{"compound": "SiCl2N(C(CH3)(NCH3))(CH3)* + Cl* formation from SiCl3N(C(CH3)(NCH3))(CH3)* on (111)-oriented, Ni/Si-terminated NiSi", "method": "harmonic transition-state theory on RPBE//rev-vdW-DF2", "log10 of the backward rate constant in site⁻¹ s⁻¹ at 300 °C and unit coverages": -6.5, "base-10 logarithm of the reactive sticking coefficient at 300 °C": -20.0}
{"compound": "dissociation of adsorbed HCl into Cl* and H* on Mo(110) at a Cl precoverage of 8.0 nm⁻²", "system": "1.12 nm² cell", "method": "harmonic transition-state theory on r2SCAN+rVV10//rev-vdW-DF2", "remark": "the same calculation in rev-vdW-DF2 missed its lab check on clean surfaces' barriers; the layer rearranges into a higher form than its reference, and a lower one may exist; the saddle is mainly another motion than the bond's breaking", "log10 k_fwd (s⁻¹) at 200 °C": 6.5, "log10 k_fwd (s⁻¹) at 300 °C": 7.4, "log10 k_fwd (s⁻¹) at 400 °C": 8.0, "log10 of the backward rate constant in site⁻¹ s⁻¹ at 300 °C and unit coverages": -4.0}
{"compound": "Cu (111), bare", "system": "reaction AlEt3 → AlEt2* + Et* (AlEt3 = triethylaluminium), 0.88 nm² cell, gas at 10 Pa", "method": "transition-state theory on rev-vdW-DF2//r2SCAN+rVV10", "remark": "this method missed its lab check on sticking probabilities; crowded by its periodic images", "log10[k(250 °C)/s⁻¹] for the adsorbed precursor state reacting": 11.0}
{"compound": "O2Si", "space_group": "P3121", "system": "α-quartz structure, in uniaxial strain normal to (0001), lateral lattice held", "method": "RPBE", "true stress at 30% tensile strain [GPa]": 44.9, "true stress at 33% tensile strain [GPa]": 47.9, "true stress at 36% tensile strain [GPa]": 50.2}